Calculated properties

formula	space group	theory	bulk modulus [GPa]
orthorhombic CsSmZnTe3	Cmcm	r²SCAN+rVV10	22
trigonal Mg3TiZn8	P3m1	DFT (r2SCAN)	83
tetragonal LaRh2Zn2	I4/mmm	DFT (r2SCAN)	110
tetragonal Pt4Cu3Ge	I4/mmm	DFT (r2SCAN)	213
orthorhombic SrSn	Pnma	DFT (r2SCAN)	36
NbPd3Pt4	I4/mmm	DFT (r2SCAN)	231
hexagonal PdBi	P6_3/mmc	DFT (r2SCAN)	100
orthorhombic Sc6Pt5Ag	Immm	DFT (r2SCAN)	139
triclinic C14H20O6	P-1	r²SCAN+rVV10	12
Y4Rh7Sb6	Im-3m	DFT (r2SCAN)	131
orthorhombic Sc7Pt2Se2	Imm2	DFT (r2SCAN)	90
SrIrF6·2H2O	P21/c	DFT (r2SCAN)	25
monoclinic W2Ni3Pt4	C2/m	DFT (r2SCAN)	286
orthorhombic Zr4ON3	Cmmm	DFT (r2SCAN)	240
monoclinic BaSr4Ca8	C2/m	DFT (r2SCAN)	14
tetragonal Ti2VMo5	I4/mmm	DFT (r2SCAN)	217